[BEEF-vdW on rescaled rev-vdW-DF2 geometries] Ti substituting for one Ir atom in the first layer of the Ir(111) surface (remark: the same calculation in rev-vdW-DF2 missed its lab check on pure metals): formation energy of substitutional Ti on the Ir site (referenced to the elemental solids) = -2.31 eV, energy change on moving the impurity to this site from an equivalent site 4.4 Å below the surface = 0.30 eV
[rev-vdW-DF2] adsorbed MoF5 on Mo(110) (remark: some starts fell apart, so it may be short-lived): ΔZPE of adsorption = 0.01 eV, net Bader charge of the adsorbate = -1.51 e, adsorption-induced work function change at a coverage of one adsorbate per 1.12 nm² = 1.01 eV, highest unscaled harmonic adsorbate frequency ω_max = 597 1/cm
[r²SCAN ΔSCF on r²SCAN+rVV10 geometries] ZrO2(-111) (monoclinic, clean surface), Xe atom (bonded to Zr of the surface) of reacted XeF2 (split into Xe (on Zr) and 2 × F (on Zr)), at a coverage of 0.75/nm² (remark: not checked against measurements; other products may be lower): ΔEB(Xe 3d5/2) relative to Xe bound to 2 F in XeF2(g) = -3.90 eV, initial-state component of the Xe 3d5/2 binding energy shift with respect to Xe coordinated by 2 F atoms in gaseous XeF2 = -2.72 eV, screening contribution to the Xe 3d5/2 binding energy shift with respect to Xe bound to 2 F atoms in gaseous XeF2 = -1.18 eV
[HISS] an O vacancy near the interface of HfO2/SiO2 on Si(001), 1.1 Å into the amorphous SiO2 from interface 1, the upper (001) face of Si against SiO2, total charge 0, reaction: Si-Si + HF → Si-F + H-Si (remark: one path at one site in one model; may include a change elsewhere in the stack; not checked against measurements): forward activation energy = 0.91 eV, activation energy of the reverse reaction = 3.98 eV, ΔE_rxn = -3.06 eV
[harmonic transition-state theory on r²SCAN+rVV10//rev-vdW-DF2] the reaction Al(hfac)Cl2* → AlCl2* + hfac* on Al-terminated θ-CuAl2(001), hfac: hexafluoroacetylacetonate (remark: the same calculation in rev-vdW-DF2 missed its lab check on barriers; the surface itself rearranges; DFT didn't follow the whole path): log10(k_rev/s⁻¹) at 300 °C, per site at unit coverages = 5.6
[PBE0-D3(BJ)] gas-phase reaction LaCl3(NH2Me) → LaCl3 + MeNH2: La-N bond distance to the departing ligand in the reactant complex = 2.582 Å, total Mayer-Wiberg bond order to the leaving ligand = 0.42, relaxed force constant of the cleaved bond, before cleavage = 75 N/m, net charge on the dissociating ligand in the undissociated reactant from Bader analysis = 0.10 e, vertical electronic dissociation energy (unrelaxed fragments) = 138 kJ mol⁻¹
[ωB97X-D3(BJ)] TiCl3 + SiCl4 abstraction channel of the gas-phase TiCl4 + SiCl3 reaction: activation entropy ΔS‡ at 298 K and 1 bar for the doublet pathway from isolated reactants = -172.1 J/(mol K), ZPE contribution to ΔH‡ relative to the separated reactants on the doublet surface = 2.5 kJ mol⁻¹
[r²SCAN+rVV10//rev-vdW-DF2] CCHCH(O)CH2CC(a) → CCCH2CH(O)CC(a) + H(a) on the W(110) facet (remark: the same calculation in rev-vdW-DF2 missed its lab check): activation barrier relative to the adsorbed reactant = 0.89 eV
[LAK + Boltzmann transport with a constant mean free path] SrPt2Cd4 (P4_2/mnm), r2SCAN-relaxed structure (remark: not checked against measurements): relative resistivity change in a transverse magnetic field (orbital effect, averaged over three axes, B times mean free path of 100 T nm) = 4.0 %, relative resistivity change in a transverse magnetic field (orbital effect, averaged over three axes, B times mean free path of 1000 T nm) = 73 %, three-axis-averaged longitudinal orbital magnetoresistance at Bλ = 100 T·nm = 1.4 %, three-axis-averaged longitudinal orbital magnetoresistance at Bλ = 1000 T·nm = 22 %
[r²SCAN+rVV10] α-cristobalite SiO2(101) with 4.9 single silanols per nm², C atom (in C4H8O; bonded to 3 H and C) of reacted butanal (turned into C4H9O2 (with OH from the slab, on Si)), coverage 0.61 per nm² (remark: other products may be lower): r(C-H) = 1.09 Å, bond length d(C-C) = 1.52 Å, vertical offset Δz from the highest non-H atom of the pre-adsorption surface = 2.4 Å
[r²SCAN molecular dynamics] H/Si0.5Ge0.5(100)-(2×1) (1 H per dimer atom) + HF (0.8 nm⁻²), recoil ejection of GeH2 from the surface, kick along the outward normal to the group GeH2 as a whole, which has 1 Ge-Si and 1 Ge-Ge bonds to the surface and whose Ge lies 1.38 Å below the highest atom, 1.22 nm² cell at 0 K, one trajectory after a recoil of 5.391 eV: force pulling the GeH2 fragment back toward the surface at 14.8 fs = 2.69 eV/Å, force pulling the GeH2 fragment back toward the surface at 29.8 fs = 3.23 eV/Å, force pulling the GeH2 fragment back toward the surface at 50.8 fs = 2.97 eV/Å, force pulling the GeH2 fragment back toward the surface at 85.3 fs = 1.12 eV/Å, force pulling the GeH2 fragment back toward the surface at 154.3 fs = 0.35 eV/Å, force pulling the GeH2 fragment back toward the surface at 289.3 fs = 0.03 eV/Å
[r²SCAN+rVV10 on r²SCAN geometries] excess Cu atom in non-crystalline ZnSnO3, +1 charge state, average over supercells (remark: not checked against measurements; a learned potential made the glass): overall barrier to travel 10 Å from the most stable position = 1.47 eV
[HSE06 ΔSCF on r²SCAN+rVV10 geometries] Si(100)-(2×1), with one F on each dimer atom, surface F atom (bonded to Al of the adsorbate; 1.0 Å below the adsorbate-free surface's top heavy atom) beside reacted AlMe3 (split into C2H6AlF (with F from the slab, on F) and CH3 (on Si)), coverage 0.85 per nm² (remark: its lab check passed, but had no case like this; other products may be lower): F 1s binding energy (referenced to the vacuum level of the adsorbate-free surface, calibrated to one measured line) = 690.62 eV
[RPBE] aluminum nitride (P6_3mc), B4 structure, tensile axis ∥ [2-1-13], uniaxial stress state: true stress in tension at 15% strain = 33.6 GPa, true stress in tension at 17.5% strain = 36.9 GPa, true stress in tension at 20% strain = 39.3 GPa, true stress in tension at 22.5% strain = 40.3 GPa, true stress in tension at 25% strain = 39.4 GPa
[r²SCAN+rVV10] clean GaAs(001) with the β2(2×4) reconstruction, reaction 2 P (top layer) → P2(g) + a dimer vacancy (desorption of a group V dimer) at the two atoms of one dimer (bare P and bare P), one of the top dimers, in-plane cell area 2.55 nm² (remark: not checked against measurements): reaction energy ΔEr to the isolated products = 3.21 eV
[DD-RSH-CAM] cubic aluminum arsenide, O at an interstitial site (remark: a further charge may be stable; a lower state may be missing; this method missed its lab check): highest stable charge state = 0.00 e, lowest thermodynamically stable charge state = -2 e
[DFT-PBEsol] tetragonal polymorph of ZrO2 (P42/nmc) with 6.25% of its cation sites taken by Y and 6.25% by Ta, relaxed lattice parameters and positions (zero stress), one Zr28Y2Ta2O64 SQS, no configurational averaging (remark: the same calculation in r2SCAN+rVV10 missed its lab check): mean static dielectric constant at fixed strain = 52.2, minimum principal value of the static relative permittivity tensor at fixed strain = 22.3, second-largest principal static permittivity at constant strain = 57.9, largest principal low-frequency dielectric constant, clamped (fixed strain) = 76.3
[DD-RSH-CAM] alpha-quartz GeO2 (P3121), Mo on Ge's site: distance between Mo and its nearest neighbor O in the +2 charge state = 1.73 Å, molybdenum displacement from the lattice site in the +2 charge state = 0.01 Å, distance between Mo and its nearest neighbor O in the +1 charge state = 1.79 Å, molybdenum displacement from the lattice site in the +1 charge state = 0.01 Å, distance between Mo and its nearest neighbor O in the 0 charge state = 1.87 Å, molybdenum displacement from the lattice site in the 0 charge state = 0.06 Å
[non-spin-polarized r²SCAN+rVV10//rev-vdW-DF2 in VASP] CHNH2(a) → NH2(a) + CH(a) on the ruthenium (0001) surface (remark: the same calculation in rev-vdW-DF2 missed its lab check; these minima needn't be the lowest): Ea,fwd (from the adjacent pre-TS minimum) = 0.882 eV, ETS − E(local minimum just after the TS) = 1.787 eV
[RPBE//r²SCAN+rVV10] monoclinic HfO2(-111) ALD starting surface with 2.3 terminal hydroxyls and 2.3 bridging hydroxyls (OH) per nm², reaction O-H* + Hf(OMe)4 → O-Hf(OMe)3* + MeOH (first ligand exchange), in-plane supercell area 1.31 nm² (remark: r2SCAN+rVV10 missed its lab check on barriers; a higher saddle may lie on the way): surface reaction barrier from the adsorbed reactant, E_act = 0.62 eV, TS energy vs. separated reactants = -0.51 eV, reverse activation energy from the adsorbed products = 0.12 eV, ΔE‡_overall, largest rise from any state to a subsequent one, desorption step included = 0.68 eV
[ωB97M-V//ωB97X-D3(BJ)] gaseous BBr(SH), name: bromo(sulfanyl)boron (remark: not checked against measurements): ionization energy (adiabatic) = 6.99 eV
[binary-encounter-Bethe (BEB) theory on Hartree-Fock orbitals with an ωB97M-V threshold] gaseous C2F5COF, name: pentafluoropropionyl fluoride (remark: not checked against measurements): total EI cross section (15 eV) = 0.105 Å², total EI cross section (20 eV) = 0.605 Å², total EI cross section (30 eV) = 3.36 Å², total EI cross section (50 eV) = 7.23 Å², total EI cross section (70 eV) = 9.11 Å², total EI cross section (100 eV) = 10.2 Å²
[rev-vdW-DF2] Pt_Mo defect in a free-standing 2H-MoSe2 monolayer (remark: such values missed their lab check): (0/-) level relative to the valence band maximum = 0.98 eV, (0/-) level's depth below the conduction band minimum = 0.51 eV, (0/-1) charge transition level relative to the vacuum level = -4.55 eV, (-/2-) level relative to the valence band maximum = 1.89 eV, (-/2-) level's depth below the conduction band minimum = -0.40 eV, (-1/-2) charge transition level relative to the vacuum level = -3.64 eV
[HSE06 on r²SCAN geometries] non-crystalline InGaZnO4, O atom (bonded to 2 In and 1 Ga at 1.85 to 2.25 Å), melt-quench model no. 5, without defects (remark: such values missed their lab check; a learned potential made the glass): ¹⁷O quadrupolar coupling constant C_Q = -4.18 MHz